Calculated properties

Cu₄BeZnGe₂Se₆Te₂ in Pm, No. 6, -1.6% biaxial strain in the (001) plane by r2SCAN -> theoretical band gap 0.00 eV
CO₂ in P4₂/mnm, No. 136, at 3 GPa by SevenNet-0+D3(BJ) (machine-learned potential) -> lowest optical phonon at the zone centre (negative if imaginary) 122.3 cm⁻¹
LaRhP in I4₁md, No. 109 by HSE06 -> theoretical band gap 0.00 eV [experimental value: band gap = 0 eV (a metal, no gap)]
CdSe2 in Fm-3m by WC -> density of states within about 0.2 eV of the Fermi level 0.734 states/eV per atom, mean Fermi velocity 7.217 10⁵ m/s
hcp Fe in P6₃/mmc, No. 194, +1% uniaxial strain along [1-100] by PET-OMat-S (machine-learned potential) -> energy relative to the unstrained cell 0.952 meV/atom, uniaxial stress, positive in tension 3.130 GPa
UNCl in P4/nmm, No. 129 by HISS -> net moment 0.67 μB per atom
LaPd4Zn in Cmmm by SevenNet-0 (machine-learned potential) -> lowest optical phonon at the zone centre (negative if imaginary) 24.35 cm⁻¹
Co₂NiIn₃ in P4/mmm, No. 123 by PBEsol+SOC -> density of states within about 0.2 eV of the Fermi level 0.562 states/eV per atom, largest spin moment on one atom 0.583 μB, largest orbital moment on one atom, in size 0.037 μB
CsLiTeSe in P3m1, No. 156 by MS1 -> mean electron mass 0.42 electron masses
UCuP₂ in I4/mmm, No. 139 by HSE12s -> theoretical band gap 0.00 eV
Zr₂FeSi₂ in C2/m, No. 12, -0.5% uniaxial strain along [001] by r2SCAN -> lattice constant a 9.859 Å, lattice constant b 3.909 Å, lattice constant c 9.418 Å, density 6.131 g/cm³, mean distance to the nearest neighbour 2.458 Å, shortest distance from Si to its first shell of neighbours 2.244 Å
stannite Cu2CdSnS4 in I-42m, +1% uniaxial strain along [100], other dimensions held by HSE06 -> theoretical smallest direct gap 1.205 eV, energy relative to the unstrained cell 0.530 meV/atom, uniaxial stress, positive in tension 0.897 GPa [experimental value: unstrained Cu2CdSnS4 (I-42m): band gap = 1.41 eV]
Sr₂CoTaO₆ in Fm3̄m, No. 225 by PBEsol (remark: doubtful: two programs disagree under PBEsol) -> reflectance at 589 nm 21.58 %, extinction coefficient at 193 nm 1.422
In3P2Sb in I4/mmm, at 1 GPa by HISS -> volume 22.6 Å³ per atom
MgVSbO₆ in Cm, No. 8 by PET-OMat-S (machine-learned potential) -> volume 12.2 Å³ per atom
Ba2CuFeO3S in P4/nmm, -3.6% biaxial strain in the (100) plane by r2SCAN -> net moment 0.61 μB per atom